Calculated properties

- aqueous equilibrium [VO(OH)3] + Cl⁻ + H2O + H⁺ ⇌ [VO2Cl(H2O)3]: r²SCAN-D4/SMD//B3LYP-D4 with 12 explicit outer waters (remark: not checked against measurements, and ωB97M-V/SMD's mean absolute error on binding constants is 1.8 log units) log10 equilibrium constant (25 °C) -6.8
- solution-phase exchange [NbO(OH)4(H2O)]⁻ + H2O2 ⇄ [NbO(O2)(OH)2(H2O)2]⁻ + H2O (solvent: water), ligand, in any protonation state: peroxide: ωB97M-V/SMD//B3LYP-D4 with no outer waters (remark: not checked against measurements, and ωB97M-V/SMD's mean absolute error on binding constants is 8.1 log units) log10 equilibrium constant (25 °C) 5.6, Δ_rG⦵(25 °C) -32.2 kJ mol⁻¹
- the aqueous equilibrium [VO2(OH)2]⁻ + H2O2 ⇌ [VO(O2)(OH)2]⁻ + H2O, ligand, in any protonation state: peroxide: DLPNO-CCSD(T)/CBS//B3LYP-D4 plus ωB97M-V/SMD solvation with no outer waters (remark: not checked against measurements, and ωB97M-V/SMD's mean absolute error on binding constants is 8.1 log units; a large T1 diagnostic) log10 equilibrium constant (25 °C) 4.0
- reaction of [MoOF(OH)2(H2O)2] with HF in water to give [MoOF2(OH)(H2O)2] and H2O: PBE0-D3(BJ)/SMD//B3LYP-D4 with no outer waters (remark: not checked against measurements, and ωB97M-V/SMD's mean absolute error on binding constants is 8.1 log units; a structure keeps a stray imaginary mode) log10 equilibrium constant (25 °C) 5.1
- reaction of [Ta(O2)(OH)3(H2O)2] with H2O2 in water to give [Ta(O2)2(OH)(H2O)3] and H2O, ligand, in any protonation state: peroxide: LC-ωPBE-D3(BJ)/SMD//B3LYP-D4 with no outer waters (remark: not checked against measurements, and ωB97M-V/SMD's mean absolute error on binding constants is 8.1 log units) log10 equilibrium constant (25 °C) -1.1
- [Ge(OH)6]2- + C3H4O4 = [Ge(C3H2O4)(OH)4]2- + 2 H2O (aqueous), ligand, in any protonation state: malonate: PBE0-D3(BJ)/SMD//B3LYP-D4 with 12 explicit outer waters (remark: not checked against measurements, and ωB97M-V/SMD's mean absolute error on binding constants is 1.8 log units; a species often fell apart among outer waters) log10 equilibrium constant (25 °C) 11.6
- the aqueous equilibrium [Hf(OH)4(H2O)2] + C2H4O2 ⇌ [Hf(C2H3O2)(OH)3(H2O)2] + H2O, ligand, in any protonation state: acetate: ωB97M-V/C-PCM//B3LYP-D4 with no outer waters (remark: not checked against measurements, and ωB97M-V/SMD's mean absolute error on binding constants is 8.1 log units) log10 equilibrium constant (25 °C) 5.7
- the aqueous equilibrium [SbF2(OH)(H2O)2] + HF ⇌ [SbF3(H2O)2] + H2O: ωB97M-V/C-PCM//B3LYP-D4 with no outer waters (remark: not checked against measurements, and ωB97M-V/SMD's mean absolute error on binding constants is 8.1 log units) log10 equilibrium constant (25 °C) 5.4
- reaction [TiO(H2O)5]²⁺ + H4SiO4 ⇌ [Ti(H3SiO4)(OH)(H2O)4]²⁺ + H2O in aqueous solution, ligand, in any protonation state: silicate: ωB97M-V/SMD//B3LYP-D4 with 12 explicit outer waters plus a DLPNO-CCSD(T) correction found without them (remark: not checked against measurements, and ωB97M-V/SMD's mean absolute error on binding constants is 1.8 log units) log10 equilibrium constant (25 °C) -5.4
- solution-phase exchange [SiO(OH)3]⁻ + C4H6O5 ⇄ [Si(C4H4O5)(OH)3]⁻ + H2O (solvent: water), ligand, in any protonation state: L-malate: r²SCAN-D4/SMD//B3LYP-D4 with 12 explicit outer waters (remark: not checked against measurements, and ωB97M-V/SMD's mean absolute error on binding constants is 1.8 log units) log10 equilibrium constant (25 °C) 2.8
- reaction of [Sn(OH)4(H2O)2] with NH2OH in water to give [Sn(NH2OH)(OH)4(H2O)] and H2O, ligand, in any protonation state: hydroxylamine: ωB97M-V/SMD//B3LYP-D4 with no outer waters (remark: not checked against measurements, and ωB97M-V/SMD's mean absolute error on binding constants is 8.1 log units) log10 equilibrium constant (25 °C) 3.3, Δ_rG⦵(25 °C) -18.7 kJ mol⁻¹
- aqueous-phase reaction [TiO(H2O)5]²⁺ + C5H8O2 → [Ti(C5H7O2)(OH)(H2O)3]²⁺ + 2 H2O, ligand, in any protonation state: acetylacetonate: LC-ωPBE-D3(BJ)/SMD//B3LYP-D4 with no outer waters (remark: not checked against measurements, and ωB97M-V/SMD's mean absolute error on binding constants is 8.1 log units) log10 equilibrium constant (25 °C) 0.2
- proton-assisted ligand exchange of aqueous [MoOCl2(H2O)3] with Cl⁻ ([MoOCl2(H2O)3] + Cl⁻ + H⁺ ⇌ [MoCl3(OH)(H2O)2] + H2O): LC-ωPBE-D3(BJ)/SMD//B3LYP-D4 with no outer waters and a literature proton hydration energy (remark: not checked against measurements, and ωB97M-V/SMD's mean absolute error on binding constants is 8.1 log units) log10 equilibrium constant (25 °C) 8.2
- the aqueous equilibrium [Ge(OH)4] + HF ⇌ [GeF(OH)3(H2O)]: r²SCAN-D4/SMD//B3LYP-D4 with 12 explicit outer waters (remark: not checked against measurements, and ωB97M-V/SMD's mean absolute error on binding constants is 1.8 log units) log10 equilibrium constant (25 °C) 2.3
- reaction of [Si(H3SiO4)(OH)3] with H4SiO4 in water to give [Si(H3SiO4)2(OH)2] and H2O, ligand, in any protonation state: silicate: ωB97M-V/SMD//B3LYP-D4 with 12 explicit outer waters (remark: not checked against measurements, and ωB97M-V/SMD's mean absolute error on binding constants is 1.8 log units; a structure keeps a stray imaginary mode) log10 equilibrium constant (25 °C) 1.0, Δ_rG⦵(25 °C) -5.6 kJ mol⁻¹
- aqueous equilibrium [SiO(OH)3]⁻ + HF ⇌ [SiF(OH)4]⁻: PBE0-D3(BJ)/SMD//B3LYP-D4 with no outer waters (remark: not checked against measurements, and ωB97M-V/SMD's mean absolute error on binding constants is 8.1 log units) log10 equilibrium constant (25 °C) 8.8
- reaction [TiO(H2O)5]²⁺ + C3H4O4 ⇌ [TiO(C3H4O4)(H2O)4]²⁺ + H2O in aqueous solution, ligand, in any protonation state: malonate: ωB97M-V/C-PCM//B3LYP-D4 with no outer waters (remark: not checked against measurements, and ωB97M-V/SMD's mean absolute error on binding constants is 8.1 log units) log10 equilibrium constant (25 °C) -2.4
- reaction [HfF2(OH)4]²⁻ + HF ⇌ [HfF3(OH)3]²⁻ + H2O in aqueous solution: r²SCAN-D4/SMD//B3LYP-D4 with no outer waters (remark: not checked against measurements, and ωB97M-V/SMD's mean absolute error on binding constants is 8.1 log units) log10 equilibrium constant (25 °C) 12.5
- ligand substitution in aqueous medium ([NbO(OH)3(H2O)2] + C2H5NO2 ⇄ [NbO(C2H4NO2)(OH)2(H2O)] + 2 H2O), ligand, in any protonation state: glycinate: ωB97M-V/SMD//B3LYP-D4 with no outer waters (remark: not checked against measurements, and ωB97M-V/SMD's mean absolute error on binding constants is 8.1 log units) log10 equilibrium constant (25 °C) 7.3, Δ_rG⦵(25 °C) -41.5 kJ mol⁻¹
- reaction of [Zr(OH)4(H2O)2] with H3PO4 in water to give [Zr(HPO4)(OH)2(H2O)3] and H2O, ligand, in any protonation state: phosphate: ωB97M-V/C-PCM//B3LYP-D4 with no outer waters (remark: not checked against measurements, and ωB97M-V/SMD's mean absolute error on binding constants is 8.1 log units) log10 equilibrium constant (25 °C) 8.4
- the aqueous equilibrium [Si(OH)4] + C2H5NO2 ⇌ [Si(C2H4NO2)(OH)3] + H2O, ligand, in any protonation state: glycinate: r²SCAN-D4/SMD//B3LYP-D4 with no outer waters (remark: not checked against measurements, and ωB97M-V/SMD's mean absolute error on binding constants is 8.1 log units) log10 equilibrium constant (25 °C) -5.9
- 1:1 reaction of aqueous [MoO4]²⁻ with dissolved C2H5NO2 yielding [MoO3(C2H4NO2)(OH)]²⁻, ligand, in any protonation state: glycinate: r²SCAN-D4/SMD//B3LYP-D4 with no outer waters (remark: not checked against measurements, and ωB97M-V/SMD's mean absolute error on binding constants is 8.1 log units) log10 equilibrium constant (25 °C) -3.4
- ligand substitution in aqueous medium ([NbO(OH)3(H2O)2] + C4H6O6 ⇄ [Nb(C4H4O6)(OH)3(H2O)] + 2 H2O), ligand, in any protonation state: L-tartrate: ωB97M-V/SMD//B3LYP-D4 with no outer waters (remark: not checked against measurements, and ωB97M-V/SMD's mean absolute error on binding constants is 8.1 log units) log10 equilibrium constant (25 °C) 6.5, Δ_rG⦵(25 °C) -37.3 kJ mol⁻¹
- the aqueous equilibrium [B(OH)4]⁻ + H3PO4 ⇌ [B(HPO4)(OH)2]⁻ + 2 H2O, ligand, in any protonation state: phosphate: DLPNO-CCSD(T)/CBS//B3LYP-D4 plus ωB97M-V/SMD solvation with no outer waters (remark: not checked against measurements, and ωB97M-V/SMD's mean absolute error on binding constants is 8.1 log units) log10 equilibrium constant (25 °C) 13.1